Task: estimate the r2SCAN with HSE06's shift result for amorphous Si71Y29 oxide (remark: a learned potential made the glass).
Answer: calculated Tauc optical gap 6.55 eV and refractive index at a wavelength of 633 nm 1.635

Q: What does r2SCAN with HSE06's shift give for a-Ti16.7Zr16.7O66.7 (remark: a learned potential made the glass)?
A: The calculated Tauc optical gap is 4.26 eV and the refractive index at a wavelength of 633 nm is 2.304.

Q: What does r2SCAN with HSE06's shift give for a-GeTeSe (atomic ratio Ge:Te:Se = 34:36:30) (remark: a learned potential made the glass; this method failed a lab check: Tauc gap, between like materials)?
A: The calculated Tauc optical gap is 0.824 eV.

Q: What does r2SCAN with HSE06's shift give for a-SbPTeSe (atomic ratio Sb:P:Te:Se = 44:5:24:27) (remark: a learned potential made the glass; this method failed a lab check: Tauc gap, between like materials)?
A: The calculated Tauc optical gap is 0.815 eV.

Q: What does r2SCAN with HSE06's shift give for a-SiTeSe (atomic ratio Si:Te:Se = 34:29:37) (remark: a learned potential made the glass; this method failed a lab check: Tauc gap, between like materials)?
A: The calculated Tauc optical gap is 1.65 eV.

Task: estimate the r2SCAN with HSE06's shift result for amorphous Ge42S30Se28 (remark: a learned potential made the glass; this method failed a lab check: Tauc gap, between like materials).
Answer: calculated Tauc optical gap 1.53 eV

Q: What does r2SCAN with HSE06's shift give for a-Ge17.5Ti7.3Si6.3Nb2O67 (remark: a learned potential made the glass)?
A: The calculated Tauc optical gap is 4.91 eV and the refractive index at a wavelength of 633 nm is 1.743.

Q: What does r2SCAN with HSE06's shift give for a-Si21.4B7.5Al6.8O64.3 (remark: a learned potential made the glass)?
A: The calculated Tauc optical gap is 7.21 eV and the refractive index at a wavelength of 633 nm is 1.488.

Task: estimate the r2SCAN with HSE06's shift result for a-B28.7Mg14.1O57.2 (remark: a learned potential made the glass).
Answer: calculated Tauc optical gap 6.94 eV and refractive index at a wavelength of 633 nm 1.562

Q: What does r2SCAN with HSE06's shift give for amorphous Zr53Hf40La7 oxynitride with 50% N (remark: a learned potential made the glass)?
A: The calculated Tauc optical gap is 3.01 eV and the refractive index at a wavelength of 633 nm is 2.576.

Q: What does r2SCAN with HSE06's shift give for a-Ga23.9Ge5.9W4.4Mg2.6O63.3 (remark: a learned potential made the glass)?
A: The calculated Tauc optical gap is 4.23 eV and the refractive index at a wavelength of 633 nm is 1.852.

Task: estimate the r2SCAN with HSE06's shift result for amorphous Sb22Ge7Se71 (remark: a learned potential made the glass; this method failed a lab check: Tauc gap, between like materials).
Answer: calculated Tauc optical gap 1.46 eV

Q: What does r2SCAN with HSE06's shift give for a-Ti28Ta2.6Hf2.3O67.1 (remark: a learned potential made the glass)?
A: The calculated Tauc optical gap is 4.01 eV and the refractive index at a wavelength of 633 nm is 2.370.

Q: What does r2SCAN with HSE06's shift give for a-La16.8Ti10.8Nb7.3O65.1 (remark: a learned potential made the glass)?
A: The calculated Tauc optical gap is 4.59 eV and the refractive index at a wavelength of 633 nm is 2.144.

Q: What does r2SCAN with HSE06's shift give for a-Al18.2Ge18.2O63.6 (remark: a learned potential made the glass)?
A: The calculated Tauc optical gap is 4.55 eV and the refractive index at a wavelength of 633 nm is 1.707.

Q: What does r2SCAN with HSE06's shift give for a-GeTeS (atomic ratio Ge:Te:S = 43:17:40) (remark: a learned potential made the glass; this method failed a lab check: Tauc gap, between like materials)?
A: The calculated Tauc optical gap is 0.929 eV.